Simulation summary

A (11-1) slab of Zr3TiN (#12) (terminated by Zr over Zr2Ti) was studied in r²SCAN, where its outer atoms move out from slab middle (Zr) equals -0.02 Å.
Within r²SCAN with HSE06 band edges, a Sb_Sn center in Ti3Sn7O20 (#65) (Wyckoff 4l, x/a = 0, y/b = 0.5, z/c = 0.1) is found to have an emission width at 300 K (hole capture at charge 0) of 0.56 eV.
In experiments on BaGe2P2 (P42mc), the density is 4.6 g/cm³ (single crystal, measured density). Within r²SCAN, BaGe2P2 (#105) is found to have an energy above hull of 0.0 meV/atom, a cohesive energy of 3.94 eV/atom and a density of 4.57 g/cm³.
Within r²SCAN, Ca2Co12P7 (#174) is found to have a nearest neighbours (Co–P) of 2.12 Å and a nearest neighbours (Ca–P) of 2.79 Å.
A (100) slab of A15 Nb3Te (terminated by a half-occupied layer of Nb over Nb2Te) was studied in r²SCAN, where its outer atoms move out from slab middle (Nb) equals -0.30 Å.
A Li_Cd center in Cd2SnSiP4 (#82) (on the 2c site with fractional coordinates (0, 0.5, 0.25)) was studied in HSE06, where its transition level above valence band (0/-1) equals 0.03 eV and its transition level below conduction band (0/-1) equals 1.92 eV.
A (0001) slab of KAs4O6(N3) (#191) (terminated by a half-occupied layer of K over 3 O, from the bulk band edges) was studied in HSE06, where its ionization energy equals 5.5 eV.
A C_O center in alpha-PtO2 (#186) (2b site (1/3, 2/3, 0.39)) was studied in r²SCAN+rVV10 with HSE06 band edges (remark: further charges may be stable), where its transition level above valence band (0/-1) equals 2.21 eV and its transition level below conduction band (0/-1) equals 0.83 eV.
An Al_Sn center in Be2SnGeAs4 (#82) was studied in HSE06, where its transition level above valence band (0/-1) equals 0.03 eV and its transition level below conduction band (0/-1) equals 1.28 eV.
Within r²SCAN, the (10-10) surface of GdNi4B (P6/mmm) (ending in Gd2Ni2 over NiB) is found to have a work function of 3.7 eV.
A (001) slab of α-ThSi2-type LaSi2 (#141) (terminated by Si over La) was studied in r²SCAN, where its tensile surface stress averaged over directions equals 2.3 N/m.
A Vac_W center in W3Se4S2 (#187) (2h site at (1/3, 2/3, 0.32), under growth conditions most favorable to the defect) was studied in r²SCAN+rVV10 with HSE06 band edges (remark: The perfect crystal gains by a distortion that a defect or a carrier set off in another calculation, so it is probably unstable at 0 K, and these numbers are for the undistorted form), where its formation energy with Fermi level at valence band top (charge 0) equals 3.52 eV and its formation energy with Fermi level at valence band top (charge -1) equals 4.29 eV.
A dilute Al solute in ε-Ti2N (P42/mnm) was studied in r²SCAN (remark: it replaces Ti; with a chemical potential of -0.37 eV for the replaced atom), where its heat of solution from its element equals 1.56 eV.
A Tl_Pb center in Pb3GeO5 (#4) (Wyckoff position 2a at (0.01, 0, 0.02), chemical potentials most favourable to the defect) was studied in r²SCAN with HSE06 band edges, where its formation energy with Fermi level in mid gap equals 0.23 eV.
Within r²SCAN+rVV10, a (100) slab of SnP2O3Cl8 (#2) (terminated by Cl over Cl and Cl) is found to have a surface energy of 0.1 J/m2.
Within HSE06, a (110) slab of CdZn3O4 (#31) (terminated by CdO over ZnO, from the bulk band edges) is found to have an ionization energy of 6.5 eV.